First-principles data

## monoclinic HfO2, complex formed by substitutional Mg on the Hf site and substitutional Ba on the Hf site
PBE0 results
metastable charge-state transition level (-3/-4) referenced to the VBM: 3.02 eV